* GeN8Si5 (#6), O at the N position (site 3 of 8), 1 in 16: SevenNet-0 (machine-learned potential) energy of substitution -1.33 eV
* HfNbC2 (P4/mmm), (110) surface, 4.5 Å film: r²SCAN mean NN distance 2.188 Å, film thickness measured between the outermost atomic centers 2.273 Å, shortest interatomic contact 2.132 Å
* AgAl5 (100) (#12), 7.0 Å film: optB86b-vdW work function Φ 4.09 eV
* CdMgSe10Zn8 (#6): PBEsol+D3(BJ) effective mass of electrons 0.10 mₑ
* CuPtSn2 (11-20) (#164), 6.2 Å film: PBEsol surface formation energy 1.13 J m⁻²
* CGePbSi (11-20) (#156), 3.8 Å film: PBEsol CBM depth below vacuum 3.95 eV
* HfN5Ti2Zr2 (#160), S at the N position (next to 3 Hf and 3 Ti), 6.67% S: PBEsol electronic density of states near the Fermi level (within about 0.4 eV) 0.369 states/eV per atom
* Li4NH (lithium nitride hydride) (#88), (110) surface plane, 3.4 Å film: HSE06@PBE calculated lowest direct bandgap 2.275 eV
* GeLiSi (#160): PBE cell parameter a 3.871 Å, lattice parameter c 13.32 Å, ρ 3.103 g/cm^3, mean NN distance 2.524 Å, shortest interatomic contact 2.435 Å
* rocksalt lead selenide (#225): rVV10+SOC isotropic aggregate V_P 3.240 km/s, S-wave velocity of the polycrystalline material 1.805 km/s, Θ_D (elastic) 192.1 K; vs experimental value: longitudinal speed of sound 3200 m/s (300 K, ultrasonic pulse-echo), transverse speed of sound 1750 m/s (300 K, ultrasonic pulse-echo), Debye temperature 138 K (200 K, calorimetric)
* Na2O3Ru (#12): PBEsol magnetic moment per atom 0.33 μB/atom
* LiFe6Ge4 (R-3m), (10-11) surface, 8.4 Å film: PBEsol (remark: not the ground state) calculated band-gap energy 0.00 eV
* CoFeNi (#156), Pt at the Fe position, 1 in 9: PET-OMat-S (machine-learned potential) energy of substitution -0.36 eV
* CaFCl (P63/mmc): PBE cell parameter a 3.926 Å, lattice parameter c 8.414 Å
* HfO4Zr (100) (#119), 6.0 Å film: MACE-MPA-0 (machine-learned potential) surface formation energy 0.89 J m⁻²
* AlGa2InN8Sc4 (#10): PBEsol ρ 5.566 g/cm^3, mean NN distance 2.127 Å, cell parameter a 5.441 Å, b-axis lattice constant 3.088 Å, lattice parameter c 10.30 Å, conventional unit cell angle β 99.09 deg
* wurtzite lithium iodide (10-10), 11.9 Å film: TPSS ionization potential 6.65 eV; vs experimental value: LiI (Fm-3m): ionisation energy 7.3 eV (photoemission threshold)
* Ge4SiSn3 (#215): PET-OMat-S (machine-learned potential) cell volume per atom 27.8 Å³/atom
* ClH2Sc (11-20) (#191), 7.1 Å film: PBE film thickness measured between the outermost atomic centers 6.205 Å, shortest interatomic contact 1.910 Å
* NiAgAl2 (C2/m): vdW-DF (remark: doubtful: it includes the strain energy of another functional's geometry) formation energy -0.16 eV/atom
* Hf3Zr2 (001) (#12), 14.5 Å film: PET-OMat-S (machine-learned potential) surface formation energy 1.84 J m⁻²
* Ir (iridium): r²SCAN electronic density of states near the Fermi level (within about 0.4 eV) 0.912 states/eV per atom
* CaSb2Zn2 (10-11) (#164), 10.4 Å film: PBE ionization potential 4.05 eV
* PtNi3Si4 (R3): LDA cell parameter a 6.470 Å, lattice parameter c 7.833 Å